Calculated properties

crystal  symmetry  functional  result
Ag$_8$SnSe$_6$  Pmn2$_1$  r2SCAN  distance between the nearest tin and selenium atoms 2.52 Å; distance between the nearest silver and selenium atoms 2.55 Å
Ca2LaPaN4  P2/m  r2SCAN  distance between the nearest protactinium and nitrogen atoms 2.25 Å; distance between the nearest lanthanum and nitrogen atoms 2.54 Å; distance between the nearest calcium and nitrogen atoms 2.55 Å
MgZn$_2$Ga  Cmcm  r2SCAN  Zn–Zn nearest-neighbor distance 2.54 Å; distance between the nearest zinc and gallium atoms 2.57 Å; distance between the nearest magnesium and gallium atoms 2.79 Å
Zr$_3$Au$_2$Zn  P4/mmm  r2SCAN  distance between the nearest zirconium and gold atoms 2.89 Å; distance between the nearest zirconium and zinc atoms 2.90 Å
NaTlUBr$_6$  P$\bar{3}$1c  r²SCAN+U  distance between the nearest uranium and bromine atoms 2.80 Å; distance between the nearest sodium and bromine atoms 2.97 Å; distance between the nearest thallium and bromine atoms 3.32 Å
LuMn$_6$Ge$_6$  P6/mmm  r2SCAN  distance between the nearest manganese and germanium atoms 2.51 Å; Ge–Ge nearest-neighbor distance 2.56 Å; distance between the nearest lutetium and germanium atoms 2.78 Å
SrCa$_2$WO$_6$  R3  r2SCAN  distance between the nearest tungsten and oxygen atoms 1.90 Å; distance between the nearest calcium and oxygen atoms 2.25 Å; distance between the nearest strontium and oxygen atoms 2.37 Å
Sr$_6$RhPt  P$\bar{3}$1c  r2SCAN  distance between the nearest strontium and rhodium atoms 2.97 Å; distance between the nearest strontium and platinum atoms 3.02 Å
LiAgTcCl$_6$  P$\bar{3}$1c  r2SCAN  distance between the nearest technetium and chlorine atoms 2.37 Å; distance between the nearest lithium and chlorine atoms 2.53 Å; distance between the nearest silver and chlorine atoms 2.73 Å
BaLaCuTiO6  Pmma  r2SCAN  distance between the nearest copper and oxygen atoms 1.93 Å; distance between the nearest titanium and oxygen atoms 1.94 Å; distance between the nearest lanthanum and oxygen atoms 2.55 Å; distance between the nearest barium and oxygen atoms 2.79 Å
SrZn2Si2  I4/mmm  r2SCAN  Si–Si nearest-neighbor distance 2.39 Å; distance between the nearest zinc and silicon atoms 2.55 Å; distance between the nearest strontium and silicon atoms 3.29 Å
Ca2LaFe3O8  Pmc21  r²SCAN+U  distance between the nearest iron and oxygen atoms 1.85 Å; distance between the nearest calcium and oxygen atoms 2.30 Å; distance between the nearest lanthanum and oxygen atoms 2.43 Å
TiCu$_4$Zn$_3$  P4/mmm  r2SCAN  distance between the nearest copper and zinc atoms 2.54 Å; distance between the nearest titanium and copper atoms 2.57 Å
CsLiHgTe2  I-4m2  r²SCAN+rVV10  distance between the nearest mercury and tellurium atoms 2.87 Å; distance between the nearest lithium and tellurium atoms 2.87 Å; distance between the nearest cesium and tellurium atoms 3.93 Å
C$_{10}$H$_{11}$ClO$_3$  Cc  r²SCAN+rVV10  distance between the nearest carbon and hydrogen atoms 1.08 Å; distance between the nearest carbon and oxygen atoms 1.36 Å; distance between the nearest carbon and chlorine atoms 1.79 Å
C$_{11}$H$_{12}$FIN$_4$O$_3$  P1  r²SCAN+rVV10  distance between the nearest hydrogen and oxygen atoms 0.97 Å; distance between the nearest hydrogen and nitrogen atoms 1.01 Å; distance between the nearest carbon and hydrogen atoms 1.08 Å; distance between the nearest carbon and nitrogen atoms 1.33 Å; C–C nearest-neighbor distance 1.37 Å; distance between the nearest carbon and fluorine atoms 1.41 Å
Rb$_2$CuAsCl$_6$  Fm$\bar{3}$m  r²SCAN+rVV10  distance between the nearest copper and chlorine atoms 2.46 Å; distance between the nearest arsenic and chlorine atoms 2.51 Å; distance between the nearest rubidium and chlorine atoms 3.51 Å
Cu$_3$Ag  I4/mmm  r2SCAN  distance between the nearest copper and silver atoms 2.63 Å; Cu–Cu nearest-neighbor distance 2.63 Å
Ce5Tl3  I4/mcm  r2SCAN  Ce–Ce nearest-neighbor distance 3.08 Å; Tl–Tl nearest-neighbor distance 3.08 Å; distance between the nearest cerium and thallium atoms 3.27 Å
RaFeN$_3$  Cmcm  r2SCAN  N–N nearest-neighbor distance 1.23 Å; distance between the nearest iron and nitrogen atoms 1.83 Å; distance between the nearest radium and nitrogen atoms 3.02 Å
CaCuTeO$_5$  C2/c  r2SCAN  distance between the nearest tellurium and oxygen atoms 1.90 Å; distance between the nearest copper and oxygen atoms 1.91 Å; distance between the nearest calcium and oxygen atoms 2.37 Å
C$_{12}$H$_{12}$B$_2$N$_4$  P2$_1$/c  r²SCAN+rVV10  distance between the nearest hydrogen and nitrogen atoms 1.01 Å; distance between the nearest carbon and hydrogen atoms 1.08 Å; distance between the nearest carbon and nitrogen atoms 1.38 Å; distance between the nearest boron and nitrogen atoms 1.44 Å
Ca$_3$Ni$_8$Sn  R3m  r2SCAN  Ni–Ni nearest-neighbor distance 2.45 Å; distance between the nearest calcium and nickel atoms 2.86 Å; distance between the nearest nickel and tin atoms 2.88 Å
K3SbS4  Cmc21  r²SCAN+rVV10  distance between the nearest antimony and sulfur atoms 2.35 Å; distance between the nearest potassium and sulfur atoms 3.10 Å